Simulation summary

(101) surface of α-cristobalite SiO2 with 4.9 Q³ silanols/nm², band of the O-H stretch of hydrogen-bonded OH bonded to Si (the lower in wavenumber of 2 such; one mode per cell) at the reacting site after the step Mg-O-H* + Hf(NMe2)4 → Mg-O-Hf(NMe2)3* + HNMe2 (earlier: MgCp2 binds at O-H and loses Cp as CpH, then H2O replaces the grafted group's Cp with OH, releasing CpH), slab model with a cell area of 1.6 nm² by GGA-PBEsol (remark: the product may have lower forms) -> average length of the stretching bonds 1.046 Å